DFT results

At the HISS level, a regular O atom (as a self-trapping site) near the interface of amorphous HfO2 on amorphous SiO2 (0.6 Å into the amorphous HfO2 from interface 2, at a site bonded to 1 Hf + 1 Si) (remark: one site in one model; the glass itself may hold the carrier; the same calculation in HSE06 missed its lab check) shows a transition level above valence band of amorphous HfO2 (+1/0) of 0.66 eV. At the HISS level, H_i near the a-HfO₂/a-Al₂O₃ interface (1.1 Å from interface 1 in a-Al₂O₃, bonded to 1 O for q = +1 and to 1 Al + 1 Hf for q = -1) (remark: one site in one model; a metastable level in HSE06; its depth differs with its charge; the same calculation in HSE06 missed its lab check) shows a transition level above valence band of amorphous HfO2 (+1/0) of 5.93 eV. According to HSE06, O_i near the a-HfO₂/a-In₃GaZn₂O₈ interface (a-In₃GaZn₂O₈, 4.3 Å from interface 2, neighbours 1 In + 2 O at q = +2, 3 In + 1 Zn at q = -2) (remark: one site in one model; a metastable level; the glass itself may hold the carrier; includes a wider rearrangement of the stack; not converged with the cell's size; this method missed its lab check) has a transition level above valence band of amorphous HfO2 (-1/-2) of 1.01 eV and a transition level below conduction band of amorphous HfO2 (-1/-2) of 4.55 eV.